Crystal & Space group & Case & Functional & Remark & Result \\
\hline
orthorhombic SrCd2YTe4 & Imma & Imma chemical order, 62% hetero-pairs & r²SCAN & - & N(E) within ~0.4 eV of EF 0.417 states/eV per atom; relative energy E_rel (reference: P2/m ordering) -4.154 meV/atom \\
monoclinic In5AlP6 & C2/m & - & r²SCAN & doubtful: this method may have relaxed the cell to another structure than the given one & N(E) within ~0.4 eV of EF 0.298 states/eV per atom \\
rhombohedral NpNi2 & R-3m & +1.5% [0001] uniaxial strain & GGA-PBEsol & - & N(E) within ~0.4 eV of EF 1.944 states/eV per atom \\
tetragonal VPd & P4/mmm & - & GGA-PBEsol & - & N(E) within ~0.4 eV of EF 0.988 states/eV per atom; shear modulus (VRH average) 106.2 GPa; Hill Young's modulus EH 275.0 GPa; elastic stiffness coefficient c11 439.1 GPa; elastic stiffness coefficient c12 74.07 GPa; elastic stiffness coefficient c13 154.3 GPa \\
monoclinic NiWS4 & P2/c & - & HISS & - & N(E) within ~0.4 eV of EF 0.366 states/eV per atom \\
tetragonal MnFe8Pt3Pd4 & P4mm & - & GGA-PBEsol & - & N(E) within ~0.4 eV of EF 0.827 states/eV per atom; spin polarisation of the electronic states near the Fermi level -28.38 %; shear modulus (VRH average) 96.98 GPa; Hill Young's modulus EH 250.9 GPa; elastic stiffness coefficient c11 394.2 GPa; elastic stiffness coefficient c12 72.15 GPa \\
orthorhombic Nb8Sn3AuC4 & Imm2 & - & DFT-LDA & - & N(E) within ~0.4 eV of EF 0.508 states/eV per atom \\
W3VS8 & P-6m2 & - & BEEF-vdW & - & N(E) within ~0.4 eV of EF 0.140 states/eV per atom; spin polarisation of the electronic states near the Fermi level -36.24 %; maximum local spin moment 0.902 μB \\